We ran r2SCAN on Mg3Te2S (Cc) (at 0.5 GPa) (remark: without LO-TO splitting) and found that its highest optical phonon frequency at Γ is 323 cm^-1. We ran PBEsol on AgInGa (Ima2) (remark: without LO-TO splitting) and found that its highest optical phonon frequency at Γ is 205 cm^-1. When RhIr7 (Fm-3m) is calculated with r2SCAN (remark: without LO-TO splitting), the highest optical phonon frequency at Γ is 218 cm^-1. We ran PBEsol on Sr2PdO4 (Cmmm) (remark: without LO-TO splitting) and found that its highest optical phonon frequency at Γ is 497 cm^-1.